At the r²SCAN level, neutral V(As) (site 2 of 4) in In5GaAs4Sb2 (space group Pmm2, #25) (24-atom simulation cell, with respect to the elemental phases) shows a formation energy of 2.8 eV. According to DFT-LDA, neutral V(Nb) in TaNb2WS8 (space group Imm2, #44) (24-atom simulation cell, with respect to the elemental phases) (remark: doubtful: it includes the strain energy of another functional's geometry) has a formation energy of 6.0 eV. At the r²SCAN level, neutral B(i) in CaLa2Bi9 (space group P4/mmm, #123) (24-atom simulation cell, with respect to the elemental phases) shows a formation energy of 2.4 eV. According to r²SCAN, a neutral Li interstitial in CdZn2S2Te (space group P3m1) (24-atom cell, from the pure elements) has a formation energy of 0.3 eV. According to GGA-PBEsol, neutral V(Ni) in MoPtNi4 (space group F-43m, #216) (24-atom simulation cell, with respect to the elemental phases) has a formation energy of 1.0 eV. At the r2SCAN+D4 level, a neutral P vacancy (site 3 of 8) in In2Ga5AlP8 (space group P3m1) (48-atom cell, from the pure elements) (remark: doubtful: it includes the strain energy of another functional's geometry) shows a formation energy of 2.2 eV. According to GGA-PBEsol, neutral H(i) in ScCu9In2 (space group C2/m, #12) (36-atom simulation cell, with respect to the elemental phases) has a formation energy of 0.0 eV. According to GGA-PBEsol, neutral Zn(Ga) in TiRh4Zn2Ga (space group P4/mmm, #123) (32-atom simulation cell, with respect to the elemental phases) has a formation energy of 0.8 eV.